low-density amorphous structure of InGaZnO4 at 5.53 grams per cubic centimetre, O atom (bonded to 2 In and 1 Ga; 3.84 Å from the defect) at an O vacancy (charge 0; the missing O was bonded to 4 In; nearest metals In at 2.0 Å, In at 2.1 Å, In at 2.5 Å, In at 2.5 Å and Ga at 3.5 Å) by HSE06 on r²SCAN geometries (remark: such values missed their lab check; a learned potential made the glass) → C_Q(¹⁷O) 5.60 MHz